## Ga2Cu2SeTe3 (C2, monoclinic), ε_biax = -1.2% in the (001) plane
r2SCAN+SOC results
energy relative to the unstrained structure: 2.279 meV/atom
average in-plane normal stress (+ tensile, − compressive): -1.181 GPa

## bismuth orthoniobate (Cmc21, orthorhombic), +0.75% strain applied along the [010] axis
DFT (r2SCAN) results
energy relative to the unstrained structure: 0.268 meV/atom
uniaxial stress (tension positive): 0.817 GPa

## Ga2TeS (P63mc, hexagonal), ε_biax = +2.4% in the (0001) plane
rVV10 results
energy relative to the unstrained structure: 8.154 meV/atom
average in-plane normal stress (+ tensile, − compressive): 1.934 GPa

## InScN2 (R-3m, rhombohedral), ε_biax = +0.8% in the (0001) plane
optB86b-vdW results
energy relative to the unstrained structure: 1.895 meV/atom
average in-plane normal stress (+ tensile, − compressive): 3.310 GPa